First-principles data

Formula  Symmetry  System  Method  Remark  Result
amorphous MgSiO3  -  reaction Si-O + HF → Si-F + H-O of one molecule with one Si-O bond, mean over 3 typical bonds  r2SCAN on r2SCAN+rVV10 geometries  barely checked against measurements; a learned potential made the glass; probably about 0.2 eV too low, to judge by coupled cluster on molecules; the search is unsure in glasses with a metal; many such bonds gave no path; at some sites the attacked bond doesn't fully break; at some sites a higher saddle may lie on the way  energy of the transition state with respect to the separated reactants (free molecule and glass) 1.52 eV
amorphous 10:1:1 indium-gallium-zinc oxide  -  O atom (bonded to 4 In at 2.16 to 2.27 Å), defect-free quenched configuration #3  r2SCAN with semicore states  such values missed their lab check; a learned potential made the glass  ¹⁷O quadrupolar coupling constant C_Q -2.14 MHz
interstitial C at an asymmetric Σ33 GB in bcc Mo, 33.6° (-2 -13 5)/(-3 -3 2)  -  position 3 in the MLIP stability order of 76 sites (most stable = 1), coverage of 0.72 solute atoms per nm²  PBEsol + Landauer transport  the same calculation in r2SCAN missed its lab check on pure metals' clean boundaries  change in specific resistance relative to the clean grain boundary 0.045 fΩ m²; specific resistance 0.858 fΩ m²; average reflection probability R for electrons incident from the (-2 -13 5) grain 52.3 %; average reflection probability R for electrons incident from the (-3 -3 2) grain 51.5 %; area-normalised Landauer conductance, G/A 0.6041 ×10¹⁵ S/m²
a free-standing (001) film of 6 cation layers cut from tetragonal (P42/nmc) HfO2  -  indexed on a 3.6 × 3.6 × 5.2 Å cell, with 1 × (O replaced by NH) on each face per 25 Å² cell  HSE06 on r2SCAN+rVV10 geometries  not checked against measurements; it may have no barrier to the lower form; sensitive to the arrangement of H; only metastable; the k-mesh can miss a band edge  bulk-referenced electron affinity (average of the two surfaces) 1.76 eV
bare rutile TiO2(110)  -  reaction Ti(OCH3)2* + CH3OH(g) → Ti(OCH3)3* + H* (on O) at a top Ti atom (originally bonded to 5 O), 1.15 nm² cell  HSE06-D3(BJ)//r2SCAN+rVV10  not checked against measurements; a state may be metastable; sensitive to the slab's thickness; the last uptake includes an O atom's return to its site  reaction energy for uptake of the ligand -1.59 eV
the gas-phase reaction BHBr2 → BHBr + Br  -  -  ωB97M-V//PBE0-D3(BJ)  not checked against measurements  reaction enthalpy for bond cleavage at 298 K 427.5 kJ/mol; ΔG (298 K, 1 bar) 387 kJ/mol; ΔG (500 K, 1 bar) 360 kJ/mol; ΔG (700 K, 1 bar) 332 kJ/mol
atomic H coadsorbed with 15.7 preadsorbed Si atoms per nm² on Ru(0001)  -  slab area 1.59 × 10⁻¹⁴ cm² per cell  rev-vdW-DF2  the search may have missed a lower arrangement of the layer  shortest H-Si distance (adsorbate H, surface Si) 1.50 Å
amorphous 2:2:1 indium-gallium-zinc oxide  -  O atom (bonded to 1 In and 2 Ga at 1.81 to 2.09 Å), defect-free quenched configuration #1  r2SCAN  such values missed their lab check; a learned potential made the glass  ¹⁷O quadrupolar coupling constant C_Q 3.31 MHz; η (EFG) 0.66
AlH(Me-amd) adsorbed on Al-terminated RuAl(100)  -  Me-amd: N,N'-dimethylacetamidinate  rev-vdW-DF2  some starts fell apart, so it may be short-lived  C–C bond length in the adsorbate 1.50 Å; d(Al–H) in the adsorbate 1.75 Å
clean Rh(111)  -  reacted H2 (split into 2 × H (on Rh)), at a coverage of 1.01/nm²  r2SCAN on r2SCAN+rVV10 geometries  other products may be lower  work function of the adsorbate-covered surface 5.18 eV
isolated neutral Ni–Kr diatomic system  -  lowest-energy state found, zero impact parameter, as a function of c.m. collision energy  scalar-relativistic CCSD(T)  not checked against measurements  minimum approach distance at an energy of 3 eV 1.759 Å; minimum approach distance at an energy of 10 eV 1.503 Å; minimum approach distance at an energy of 30 eV 1.268 Å; minimum approach distance at an energy of 100 eV 1.009 Å; minimum approach distance at an energy of 300 eV 0.799 Å; minimum approach distance at an energy of 1000 eV 0.582 Å
Si  -  carbon–tin complex (Cᵢ–Sn_Si), charge +1, spin 1/2, about Cs symmetry, nucleus: C with 3 Si at 1.78 to 1.83 Å, part of the defect and with the most spin  DD-PBE0 on HSE06 geometries  sensitive to the k-mesh; rough, as it's sensitive to the k-mesh  ¹³C isotropic hyperfine parameter a_iso 39.2 MHz; dipolar ¹³C hyperfine coupling constant T (A∥ = a_iso + 2T) 40.5 MHz
ordered Hf₀.₅Zr₀.₅O₂  Pc  fluorine dopant on an oxygen site, alloy with ordered site occupancies, energetically preferred defect structure taken separately for each charge  DD-r2SCAN  its two charges lie on unlike sites or axes; not checked against measurements  (+1/0) donor level above the valence band 5.71 eV; pressure coefficient of the (+1/0) transition level relative to the valence band maximum 17 meV/GPa; d[EC − ε(+1/0)]/dP -3 meV/GPa
ZnO  -  iron dopant on a zinc site, charge +1, spin 5/2, about C3v symmetry, nucleus: Zn with 4 O at 1.95 to 2.04 Å, 3.24 Å from the atom with the most spin, mean of 3 alike  PBEsol on HSE06 geometries  -  ⁶⁷Zn quadrupolar coupling constant CQ 14.0 MHz; atomic spin population (Voronoi partitioning) 0.010 electrons
the reaction SiH2N(C(CH3)(NCH(CH3)2))(CH(CH3)2)* → SiHN(C(CH3)(NCH(CH3)2))(CH(CH3)2)* + H* on Ni-terminated δ-Ni2Si(100) (axes b < a < c)  -  -  rev-vdW-DF2  not checked against measurements  surface reaction energy ΔE, each adsorbate in its own cell 0.05 eV
gas-phase dissociative ionization e⁻ + Ge(OMe) → Ge + OCH3⁺ (rearranged) + 2 e⁻  -  -  B2GP-PLYP-D3(BJ)//ωB97X-D3(BJ)  not checked against measurements; an atom's spin-orbit lowering may be too small  0 K thermochemical limit for the reaction 10.91 eV
HF-induced Si–Si bond scission in the silicon model cluster SiH₂(OH)–SiF₃ in the aqueous phase  -  associative pathway, 3 additional explicit waters, etchant concentration 1 mol/L  ωB97M-V/C-PCM//B3LYP-D4  this method missed its lab check; the change with temperature is unreliable  log10 k (Eyring, per bond, k in s⁻¹, 80 °C, 1 M etchant) 5.0
formation of the [Co(SO₄)(OH)(H₂O)₄]⁻ anion by H⁺ release from aqueous [Co(SO₄)(H₂O)₅]  -  ligand, in any protonation state: sulfate  r2SCAN-D4/SMD//B3LYP-D4 with 12 explicit outer waters  the same calculation in ωB97M-V/SMD missed its lab check; the method's mean absolute error on like measurements is 2.6 log units  acid ionization constant (pK_a) at 25 °C 6.7
gallium zinc oxide (amorphous, 1 Ga per 5 Zn)  -  Zn atom (bonded to 5 O; to 4 O without the defect; 3.83 Å from the defect) at an O vacancy holding one H (charge -1; as H on metal; the missing O was bonded to 4 Zn; nearest metals Zn at 1.8 Å, Zn at 1.8 Å, Zn at 2.2 Å, Zn at 2.7 Å and Zn at 3.3 Å)  r2SCAN  not checked against measurements; a learned potential made the glass; metals trap two of the electrons, and in HSE06 such forms are almost never as stable as charge +1; without the cell's charged background, about 0.2 eV higher per unit of positive charge; with the core hole its sign may differ  Zn 1s binding energy shift in the initial-state approximation, relative to the Zn mean in the pristine film 0.10 eV; Zn 1s binding energy shift without final-state effects, relative to the same atom in the absence of the defect 0.04 eV
the gas-phase oxidative addition Mo(CO)5 + CH4 → MoH(CH3)(CO)5  -  -  PW6B95-D3(BJ)//ωB97X-D3(BJ)  the same calculation in ωB97M-V missed its lab check on activation energies  enthalpic barrier at 298 K from infinitely separated reactants along the singlet reaction path 113.3 kJ/mol
a 6-atom Co cluster on Co(0001)  -  lowest form found, unreacted with the surface  RPBE  the same calculation in r2SCAN+rVV10 missed its lab check; a larger cell may hold a lower, longer shape  binding energy per atom relative to isolated adatoms (positive = bound) 0.43 eV; dissociation energy for loss of one atom as an isolated adatom 0.72 eV; formation energy per metal atom (reference: bulk metal) 0.56 eV; per-atom atomization energy of the supported cluster, to free atoms and the bare surface 3.79 eV; fragmentation energy into adsorbed clusters of 4 and 2 atoms 1.22 eV; fragmentation energy into adsorbed clusters of 3 and 3 atoms 1.18 eV
4H-SiC  P6₃mc  cobalt dopant on a silicon site, 4H polytype, charge -1, spin 2, on the hexagonal site of Si, about Cs symmetry, nucleus: C with 3 Si at 1.84 to 1.86 Å and 1 Co at 1.98 Å, 1.98 Å from the atom with the most spin, mean of 3 alike  HSE06  the ground state is unsure  ¹³C isotropic hyperfine parameter a_iso 8.75 MHz; dipolar ¹³C hyperfine coupling constant T (A∥ = a_iso + 2T) 4.06 MHz; atomic spin population (Voronoi partitioning) 0.181 electrons; PAW-sphere s spin population of the atom 0.007 electrons; p-projected spin magnetization within the atom's PAW sphere 0.087 electrons
alpha-quartz SiO2  P3221  C on Si's site next to interstitial O, in its lowest form at each charge  r2SCAN  not checked against measurements  (+1/0) donor level above the valence band 0.95 eV; pressure coefficient of the (+1/0) transition level relative to the valence band maximum 0 meV/GPa; d[EC − ε(+1/0)]/dP 93 meV/GPa
ferroelectric Pca2_1 Hf₀.₅Zr₀.₅O₂(001) film sandwiched between Mo(110) electrodes under short-circuit conditions  -  8 cation planes thick, ordered alloy, bcc Mo strained to fit the film, abrupt single-domain model, polarization counted from cubic fluorite, with 1 O added for each outermost cation at its top interface, at the bottom electrode  PBEsol with a finer k-mesh on r2SCAN+rVV10 geometries  the same calculation in r2SCAN+rVV10 missed its lab check; includes any change in the interface's bonding  change in electron barrier height on polarisation reversal (pointing away from the electrode minus towards it) 0.17 eV
Si₃Ge (P-4m2) containing 1.5×10²¹ Bi atoms/cm³ in place of 4.17% of the Si atoms  -  ordered alloy, periodic array of neutral dopants, site beside 2 Si and 2 Ge, at the undoped r2SCAN lattice, site symmetry mm2, no spin-orbit coupling  LAK on r2SCAN geometries  not checked against measurements; another form is close in energy, and other methods may prefer it  εF − εc for rigid undoped-host bands at matched electron concentration 0.499 eV; DOS at the Fermi level in the rigid-band approximation (undoped host, same electron density) 7.3e+21 per eV per cm³
indium gallium oxide (amorphous, 1 In per 2 Ga)  -  In atom (with a share of the trapped electrons; neighbours O at 2.21, 2.32 and 2.37 Å; H at 2.26 Å; nearest metal Ga at 3.14 Å; 2.02 Å from the defect) at an O vacancy holding one H (charge -1; as H on metal; the missing O was bonded to 1 In and 3 Ga; nearest metals In at 2.0 Å, Ga at 2.1 Å, Ga at 2.2 Å, Ga at 2.4 Å and Ga at 3.2 Å)  HSE06 on r2SCAN geometries  such values missed their lab check, which had only other elements; a learned potential made the glass; metals trap two of the electrons, and in HSE06 such forms are almost never as stable as charge +1  ¹¹⁵In quadrupolar coupling constant C_Q -273 MHz; η (EFG) 0.40
gaseous GeH2(NCMe)  -  name: (acetonitrile)dihydridogermanium  PBE0-D3(BJ)//ωB97X-D3(BJ)  not checked against measurements  IP_vert 7.64 eV; adiabatic ionisation potential (AIP) 7.01 eV; adiabatic electron affinity (anion is a weakly bound complex of fragments) 0.90 eV; negative-ion vertical detachment energy (ion made up of loosely held fragments) 1.64 eV
reaction Rh(acac)2* + H* → Rh(acac)* + Hacac* on Si-terminated MnP-type RhSi(011) (axes b < a < c)  -  Hacac: acetylacetone (enol), acac: acetylacetonate  r2SCAN+rVV10//rev-vdW-DF2  the same calculation in rev-vdW-DF2 missed its lab check  activation energy relative to the separately adsorbed reactants 1.54 eV
TiN (100), bare  -  reaction Mo(MeCp)(CO)2(NO) → O* + C8H7MoNO2* (Mo(MeCp)(CO)2(NO) = dicarbonyl(methylcyclopentadienyl)(nitrosyl)molybdenum), 1.16 nm² of surface per supercell  rev-vdW-DF2//r2SCAN+rVV10  r2SCAN+rVV10 missed its lab check on barriers  Ea from the adsorbed state 0.52 eV; ETS relative to the separated reactants -1.76 eV
vanadium on W's site beside O on Se's site in free-standing monolayer 2H-WSe2  -  -  rev-vdW-DF2  depends on the cell's size; such values missed their lab check  (+1/0) donor level above the valence band -0.29 eV; (+1/0) donor level below the conduction band 1.88 eV; CTL (+1/0) w.r.t. vacuum -5.60 eV
amorphous phase of HfSiO₄  -  reaction Hf-O + HCl → Hf-Cl + H-O of one molecule with one Hf-O bond, at one 2.16 Å bond picked as typical, with the attacked Hf bonded to 7 O, and the leaving O to 1 Si and 2 Hf at angles of 91° and 137° to the bond, with the molecule beside it, before it reacts  r2SCAN+rVV10  a learned potential made the glass  Hf–O distance for the scissile bond (attacked to departing atom) 2.19 Å; internuclear distance r between the attacked hafnium and the chlorine of the attacking molecule 4.21 Å; separation of the migrating hydrogen from the molecule-derived chlorine 1.31 Å; distance between the leaving-group oxygen and the transferring hydrogen 2.77 Å
a-Si₃N₄ with 4.3 NH₂/nm² and 4.3 NH/nm²  -  reaction N-H* + SiH3Cl → N-SiH3* + HCl, surface cell area 1.16 nm², p = 10 Pa  transition-state theory on HSE06-D3(BJ)//r2SCAN+rVV10  r2SCAN+rVV10 missed its lab check on sticking probabilities; its edge-sharing tetrahedra may be unusually reactive; one patch of a glass that a learned potential made; the adsorbed by-product has given its proton to another atom; the slab has a lower form  log10 of the net turnover frequency in s⁻¹ at 150 °C, neglecting competing reactions 2.9; log10 of the net turnover frequency in s⁻¹ at 250 °C, neglecting competing reactions 2.5; log10 of the net turnover frequency in s⁻¹ at 350 °C, neglecting competing reactions 2.1; log10 of the net turnover frequency in s⁻¹ at 450 °C, neglecting competing reactions 1.9